Simulation summary

We ran DFT (r2SCAN) on Li<sub>3</sub>BiZn<sub>2</sub>O<sub>6</sub> (#12) and found that its electric field gradient (EFG) V<sub>zz</sub> at bismuth nuclei is -5.79 ×10²¹ V/m², its EFG asymmetry parameter η at the Bi site is 0.99, its magnitude of the Bi quadrupole coupling constant is 59.1 MHz, its highest zero-field quadrupole resonance frequency of the Bi nuclei is 9.02 MHz, its electric field gradient (EFG) V<sub>zz</sub> at zinc nuclei is 1.10 ×10²¹ V/m² and its EFG asymmetry parameter η at the Zn site is 0.39.
We ran DFT (r2SCAN) on Ti<sub>5</sub>Fe<sub>4</sub>Ag (#123) and found that its net magnetic moment μ is 0.0 μB/atom.
We ran DFT (r2SCAN) on CeCuTeS (#14) and found that its energy above the convex hull is 0.0 meV per atom, its E<sub>coh</sub> per atom is 4.71 eV atom⁻¹, its crystal density is 6.50 g cm⁻³ and its formation energy per atom including spin-orbit coupling is -1.429 eV atom⁻¹.
When TbCuPb (P63mc) is calculated with hybrid DFT (HSE06) (remark: 4f levels left out), the calculated E<sub>gap</sub> is 0.0 eV.
We ran DFT (r2SCAN) on TbRu3B2 (P6/mmm, #191) and found that its unscreened Drude plasma energy is 4.55 eV, its minimum unscreened plasma energy over polarizations is 3.99 eV, its localized surface plasmon resonance quality factor −ε<sub>1</sub>/ε<sub>2</sub> at 633 nm is 0.25, its solar absorptance of an opaque sample is 38 %, its daylight transmission at 10 nm thickness is 34 % and its average interband ε₂ between 800 and 2500 nm is 45.
We ran r2SCAN+U on Cu<sub>2</sub>FeIrO<sub>4</sub> (#164) and found that its ab-plane effective electron mass is 13 m_0.
When C<sub>12</sub>H<sub>14</sub>Cl<sub>4</sub>CuF<sub>2</sub>N<sub>2</sub> (#14) is calculated with r2SCAN+rVV10, the rate of change of the band gap with pressure is -198 meV/GPa, the calculated ∂E<sub>g</sub>/∂(ln V) is 2.60 eV, the calculated a<sub>V</sub> (lowest direct gap) is 3.20 eV and the modulus of hydrostatic compression is 13.1 GPa.
We ran r2SCAN+rVV10 on Cs<sub>2</sub>RbSnSb<sub>2</sub> (#72) and found that its absorptive part of the interband relative permittivity at 0.5 eV is 0.27, its absorptive part of the interband relative permittivity at 0.75 eV is 0.11, its absorptive part of the interband relative permittivity at 1 eV is 2.0, its absorptive part of the interband relative permittivity at 1.25 eV is 6.6, its absorptive part of the interband relative permittivity at 1.5 eV is 5.8 and its absorptive part of the interband relative permittivity at 2 eV is 4.9.
We ran r2SCAN+rVV10 shifted to the HSE06 gap on AcNb<sub>6</sub>Cl<sub>18</sub> (#148) and found that its static refractive index n(0) is 2.40, its high-frequency relative permittivity is 5.75, its optical constant n at 589 nm is 2.56, its static electronic birefringence is 0.008, its double refraction for 589 nm light is 0.027 and its direct absorption edge (α = 1 μm⁻¹) is 1.43 eV.
We ran DFT (r2SCAN) on dichromium carbide (#58) and found that its largest sphere-integrated spin magnetisation is 1.89 μ_B and its ΔE (lowest non-altermagnetic order minus lowest altermagnetic order) is -61 meV per magnetic atom.
We ran r2SCAN+rVV10 on CeSiI (#164) and found that its largest sphere-integrated spin magnetisation is 0.95 μ_B.
When C<sub>14</sub>H<sub>17</sub>ClN<sub>2</sub>OS<sub>2</sub> (#2) is calculated with r2SCAN+rVV10, the effective mass m<sub>n</sub>* for electrons 8° away from the a axis is 9.7 m_0 and the m<sub>e</sub>* at 10° from the ab-plane normal is 20 m_0.
We ran DFT (r2SCAN) on TaMn4Al (F-43m) and found that its electric field gradient (EFG) V<sub>zz</sub> at tantalum nuclei is -3.69 ×10²¹ V/m², its EFG asymmetry parameter η at the Ta site is 0.00, its magnitude of the Ta quadrupole coupling constant is 283 MHz, its highest zero-field quadrupole resonance frequency of the Ta nuclei is 60.6 MHz, its electric field gradient (EFG) V<sub>zz</sub> at manganese nuclei is -3.00 ×10²¹ V/m² and its EFG asymmetry parameter η at the Mn site is 0.84.
We ran r2SCAN+U on Co<sub>3</sub>Sb<sub>4</sub>O<sub>6</sub>F<sub>6</sub> (#146) and found that its average Bader volume of Co is 9.0 Å3, its average Bader volume of Sb is 19.9 Å3, its average Bader volume of O is 14.0 Å3 and its average Bader volume of F is 13.8 Å3.
When Sr<sub>4</sub>Ni<sub>3</sub>C<sub>5</sub> (#12) is calculated with DFT (r2SCAN), the formation enthalpy is -0.2 eV atom⁻¹.
When NaPuGe<sub>2</sub>Br<sub>8</sub> (#10) is calculated with r2SCAN+rVV10, the E(VB) − E(VB−1) in the spin channel of the valence-band maximum is 0.03 eV and the energy offset to the valence-band maximum of the other spin channel is 0.63 eV.
We ran r2SCAN+rVV10 on Ba2CaAg2S4 (C2/m) and found that its minimum Ag–S interatomic distance is 2.53 Å, its minimum Ca–S interatomic distance is 2.85 Å and its minimum Ba–S interatomic distance is 3.17 Å.
When zirconium ditelluride (#12) is calculated with r2SCAN+rVV10, the absorptive part of the interband relative permittivity at 0.5 eV is 6.5, the absorptive part of the interband relative permittivity at 0.75 eV is 12, the absorptive part of the interband relative permittivity at 1 eV is 20, the absorptive part of the interband relative permittivity at 1.25 eV is 23, the absorptive part of the interband relative permittivity at 1.5 eV is 26 and the absorptive part of the interband relative permittivity at 2 eV is 15.
When La<sub>6</sub>Rh<sub>4</sub>Pd (#121) is calculated with DFT (r2SCAN), the electric field gradient (EFG) V<sub>zz</sub> at rhodium nuclei is -7.26 ×10²¹ V/m², the EFG asymmetry parameter η at the Rh site is 0.60, the electric field gradient (EFG) V<sub>zz</sub> at palladium nuclei is -17.5 ×10²¹ V/m², the EFG asymmetry parameter η at the Pd site is 0.00, the magnitude of the Pd quadrupole coupling constant is 279 MHz and the highest zero-field quadrupole resonance frequency of the Pd nuclei is 83.7 MHz.
When Ru<sub>2</sub>SnSi (#123) is calculated with DFT (r2SCAN), the B<sub>0</sub> is 221 GPa.
When Pd<sub>6</sub>Sn<sub>2</sub>Sb (#189) is calculated with DFT (r2SCAN) (remark: metallic, and in good metals electrons carry most of the heat), the B/G is 3.87, the longitudinal speed of sound is 4.17 km/s, the shear-wave speed c<sub>s</sub> is 1.83 km/s, the average acoustic velocity is 2.06 km/s, the Θ<sub>D</sub> is 238 K and the minimum lattice thermal conductivity is 0.65 W m⁻¹ K⁻¹.
When KAgNi<sub>2</sub>F<sub>6</sub> (#123) is calculated with r2SCAN+U, the net magnetic moment μ is 0.0 μB/atom.
When Cs<sub>2</sub>B<sub>12</sub>I<sub>12</sub> (#148) is calculated with r2SCAN+rVV10, the energy separation between the two highest valence bands is 0.01 eV.
When LaYCo8B2 (P6/mmm) is calculated with DFT (r2SCAN), the electric field gradient (EFG) V<sub>zz</sub> at boron nuclei is -0.44 ×10²¹ V/m², the EFG asymmetry parameter η at the B site is 0.00, the magnitude of the B quadrupole coupling constant is 0.435 MHz and the highest zero-field quadrupole resonance frequency of the B nuclei is 0.218 MHz.